{"formula": "Rh2CuSe4", "sg": "I4_1/amd, No. 141", "case": "neutral Rh vacancy (V(Rh)), 28-atom cell, from the pure elements", "xc": "PET-OMat-S (machine-learned potential)", "defect formation energy [eV]": 2.35}
{"formula": "GaInCdSe4", "sg": "I-4, No. 82", "case": "neutral H interstitial defect (H(i)), 35-atom cell, from the pure elements", "xc": "SevenNet-0 (machine-learned potential)", "defect formation energy [eV]": 0.37}
{"formula": "ordered W0.5Mo0.5N", "sg": "Pmm2, No. 25", "case": "neutral N vacancy (V(N)) (next to 2 Mo and 4 W), 32-atom cell, from the pure elements", "xc": "DFT (r2SCAN)", "remark": "doubtful: it includes the strain energy of another functional's geometry", "defect formation energy [eV]": 0.20}
{"formula": "Co4NbTi", "sg": "F-43m, No. 216", "case": "neutral antisite Co on the Ti sublattice (Co(Ti)), 24-atom cell, from the pure elements", "xc": "DFT-PBEsol", "remark": "doubtful: it includes the strain energy of another functional's geometry", "defect formation energy [eV]": 0.86}
{"formula": "indium gallium zinc oxide", "sg": "R3m, No. 160", "case": "neutral O vacancy (V(O)) (next to 3 In and 1 Zn), 28-atom cell, from the pure elements", "xc": "DFT-PBE", "remark": "doubtful: it includes the strain energy of another functional's geometry", "defect formation energy [eV]": 3.73}
{"formula": "Nb2TaC3", "sg": "P-3m1, No. 164", "case": "neutral antisite Ta on the Nb sublattice (Ta(Nb)), 24-atom cell, from the pure elements", "xc": "SevenNet-0 (machine-learned potential)", "defect formation energy [eV]": -0.25}
{"formula": "AlGa2Sb3", "sg": "I-4m2, No. 119", "case": "neutral Sb vacancy (V(Sb)) (next to 4 Ga), under -1% of biaxial strain in the (001) plane, 30-atom cell, from the pure elements", "xc": "DFT (LDA)", "remark": "doubtful: it includes the strain energy of another functional's geometry", "defect formation energy [eV]": 3.16}
{"formula": "rock-salt lead(II) telluride", "sg": "Fm-3m, No. 225", "case": "neutral Cu interstitial defect (Cu(i)), 32-atom cell, Pb-rich", "xc": "PET-OMat-S (machine-learned potential)", "defect formation energy [eV]": 0.67}
{"formula": "AlSc5N6", "sg": "P2/m, No. 10", "case": "neutral Sc vacancy (V(Sc)) (site 2 of 3), 24-atom cell, from the pure elements", "xc": "MACE-MPA-0 (machine-learned potential)", "defect formation energy [eV]": 8.61}
{"formula": "SnGe2", "sg": "P-6m2, No. 187", "case": "neutral antisite Ge on the Sn sublattice (Ge(Sn)) (next to 3 Ge and 1 Sn), 36-atom cell, Sn-rich", "xc": "DFT-PBE", "defect formation energy [eV]": -0.12}
{"formula": "NbSiC2", "sg": "P6_3mc, No. 186", "case": "neutral C vacancy (V(C)) (next to 1 Nb and 3 Si), 32-atom cell, from the pure elements", "xc": "DFT (LDA)", "defect formation energy [eV]": 1.67}
{"formula": "PbSi5C6", "sg": "Pm, No. 6", "case": "neutral Si vacancy (V(Si)) (site 3 of 5), 24-atom cell, from the pure elements", "xc": "PW91", "remark": "doubtful: it includes the strain energy of another functional's geometry", "defect formation energy [eV]": 5.68}
{"formula": "Nb2CN", "sg": "Imm2, No. 44", "case": "neutral antisite N on the C sublattice (N(C)), 32-atom cell, from the pure elements", "xc": "DFT (r2SCAN)", "defect formation energy [eV]": -2.14}
{"formula": "ordered LiGa0.5Al0.5Te2", "sg": "I-4, No. 82", "case": "neutral antisite Li on the Ga sublattice (Li(Ga)), 32-atom cell, from the pure elements", "xc": "PET-OMat-S (machine-learned potential)", "defect formation energy [eV]": 1.06}
{"formula": "Li3YBi2", "sg": "P-3m1", "case": "neutral Li vacancy (14-fold site), 36-atom cell, from the pure elements", "xc": "PET-OMat-S (machine-learned potential)", "defect formation energy [eV]": 0.82}
{"formula": "ordered Ge0.25Si0.75", "sg": "P3m1, No. 156", "case": "neutral Si vacancy (V(Si)) (next to 1 Ge and 3 Si), 72-atom cell, Si-rich", "xc": "DFT (r2SCAN)", "remark": "doubtful", "defect formation energy [eV]": 3.44}